Calculated properties

Q: What does binary-encounter-Bethe (BEB) theory on Hartree-Fock orbitals with an ωB97M-V threshold give for gaseous ZrMeCl3 (name: trichloro(methyl)zirconium) (remark: not checked against measurements; Hartree-Fock's electronic state may differ from DFT's)?
A: The ionization rate constant K_iz for Maxwellian electrons at T_e = 2 eV is 2.1e-16 m³/s, the ionization rate constant K_iz for Maxwellian electrons at T_e = 3 eV is 2.3e-15 m³/s, the ionization rate constant K_iz for Maxwellian electrons at T_e = 5 eV is 1.8e-14 m³/s and the ionization rate constant K_iz for Maxwellian electrons at T_e = 10 eV is 1e-13 m³/s.